DFT results

GGA-PBE predicts that C substituting for N (site 2 of 3) in Hf3Ti2N5 [R-3m] (6.67% C) has an a-axis length of 3.153 angstrom, a c-axis lattice parameter of 38.17 angstrom, a mean dopant-site bond length (CN = 6) of 2.252 angstrom and a ΔV/V (per-atom volumes) of 0.523 %.
GGA-PBE gives In substituting for Sn in BeSnAs2 [R3m] (1 in 7) an a-axis length of 3.993 angstrom, a c-axis lattice parameter of 19.90 angstrom, a mean dopant-site bond length (CN = 4) of 2.637 angstrom and a ΔV/V (per-atom volumes) of -0.196 %.
r²SCAN gives InGaAlAs3 [Imm2, #44] an a-axis length of 4.105 angstrom, a b lattice parameter of 4.111 angstrom, a c-axis lattice parameter of 17.48 angstrom, a volumetric mass density of 4.910 g/cm^3, a mean distance to the closest neighbouring atom of 2.493 angstrom and a shortest interatomic distance d_min of 2.464 angstrom.
r²SCAN gives CSi3 [P3m1, #156] an a-axis length of 3.413 angstrom and a c-axis lattice parameter of 11.67 angstrom.
GGA-PBE gives a (100) surface slab of Hf4PtCd (~12 Å thick ({001} of the parent tetragonal lattice)) an a-axis length of 3.288 angstrom, a b lattice parameter of 6.564 angstrom, a mean distance to the closest neighbouring atom of 2.833 angstrom and a thickness t measured between outermost atomic centres of 9.577 angstrom.
r²SCAN gives AlN (aluminum nitride) an a-axis length of 3.107 angstrom, a c-axis lattice parameter of 4.979 angstrom, a volumetric mass density of 3.271 g/cm^3, a mean distance to the closest neighbouring atom of 1.888 angstrom and a mean nearest-neighbour (NN) distance of aluminum for a coordination number of 4 of 1.891 angstrom. Experimentally, it has a = 3.111, c = 4.978 Å and a density of 3.3 g/cm³ (ceramic, AlN > 97%).
GGA-PBEsol gives ordered MnS0.5Se0.5 [R-3m, #166] an a-axis length of 3.658 angstrom and a c-axis lattice parameter of 17.68 angstrom.
GGA-PBE predicts that a phosphorus-for-oxygen substitution (site 4 of 6) in CdZn5O6 [P3m1, #156] (x_P = 4.17%) has an a-axis length of 3.341 angstrom, a c-axis lattice parameter of 16.53 angstrom, a mean dopant-site bond length (CN = 4) of 2.254 angstrom and a ΔV/V (per-atom volumes) of 2.371 %.